First-principles data

MgCd4Se5 in I-4m2
functional: N12-SX
theoretical energy gap: 1.87 eV